DFT results

formula & space group & case & method & remark & result \\
\hline
ordered AlAs$_{0.5}$P$_{0.5}$ & P$\bar{4}$m2 & neutral As-site vacancy (V$_{\mathrm{As}}$), 32-atom cell, from the pure elements & GGA-PBE & - & E$_{f}$ 3.8 eV \\
ordered Ba$_{0.5}$Sr$_{0.5}$Zr$_{0.5}$Ti$_{0.5}$O$_{3}$ & F$\bar{4}$3m & - & r²SCAN & doubtful & directionally averaged hole effective mass (harmonic mean) 1.242 m_e \\